Simulation summary

| formula | symmetry | system | functional | surface formation energy [J/m2] |
|---|---|---|---|---|
| Ti₃NbCN₃(010) surface | #8 | 7.5 Å thick | GGA-PBEsol | 3.12 |
| barium aluminum phosphide BaAl₂P₂ | #194 | (11-20) surface plane, 6.0 Å thick | BLYP | 0.64 |